Calculated properties

formula, case, theory, remark, result
α-cristobalite SiO2(101) slab with 4.9 single Si–OH groups per square nanometer of surface, "reaction OH* + EtOH → OEt* + H2O (surface group's replacement), simulation box cross-sectional area: 1.63 nm2", HSE06-D3(BJ)//r²SCAN+rVV10 with a CCSD(T) cluster correction, not checked against measurements, E(pre-reaction complex) − E(surface) − E(gas-phase reactant) -0.84 eV; ΔE from infinitely separated reactants to infinitely separated products -0.10 eV; ΔE_rxn from separated reactants to products still adsorbed on the surface -0.84 eV; energy required to desorb the gaseous product 0.74 eV
pristine InP(110), "reaction AsH3(g) → AsH2* + H* (dissociative adsorption; AsH2 goes to the In atom and H to the P atom) at two top atoms that face each other across a trough (bare In and bare P), simulation box cross-sectional area: 1.47 nm2", rev-vdW-DF2//r²SCAN+rVV10, not checked against measurements, E(pre-reaction complex) − E(surface) − E(gas-phase reactant) -0.53 eV; reaction energy ΔEr with respect to the isolated reactants -0.66 eV